Calculated properties

| compound | space group | functional | vibrational free energy (50 K) [meV/atom] | vibrational free energy (100 K) [meV/atom] | vibrational free energy (200 K) [meV/atom] | vibrational free energy (298 K) [meV/atom] | vibrational free energy (600 K) [meV/atom] | vibrational free energy (1000 K) [meV/atom] |
|---|---|---|---|---|---|---|---|---|
| Zr₃Fe₂Si₃ | Cmcm, #63 | r2SCAN meta-GGA | 44 | 42 | 30 | 8 | -100 | -301 |
| KCo(HCO₂)₃ | C2/c, #15 | r²SCAN+U | 142 | 140 | 130 | 114 | 38 | -107 |
| BiSeI | Pnma, #62 | r²SCAN+rVV10 | 16 | 6 | -27 | -72 | -254 | -556 |
| Ca₂FeNbO₆ | P2₁/c, #14 | r²SCAN+U | 63 | 61 | 53 | 37 | -50 | -220 |
| antiperovskite Li₃OBr | - | r2SCAN meta-GGA | 55 | 53 | 42 | 24 | -72 | -257 |
| Mg₂Ni₃O₈ | C2/m, #12 | r²SCAN+U | 82 | 82 | 77 | 67 | 2 | -138 |
| MgZnSi₂O₆ | C2/c, #15 | r2SCAN meta-GGA | 89 | 88 | 82 | 70 | 0.0 | -144 |
| UOBr₃ | P4₂/mnm, #136 | r²SCAN+rVV10 | 26 | 18 | -9 | -48 | -210 | -483 |
| Cs2MnF4 | I4/mmm | r²SCAN+U | 31 | 26 | 5 | -26 | -166 | -410 |
| SiTeS | P2₁/c, #14 | r²SCAN+rVV10 | 43 | 38 | 18 | -11 | -140 | -368 |
| gamma-In2Se3 | P61 | r²SCAN+rVV10 | 23 | 17 | -9 | -47 | -205 | -475 |
| SrLa₂O₄ | Pnma, #62 | r2SCAN meta-GGA | 43 | 40 | 25 | 1 | -115 | -326 |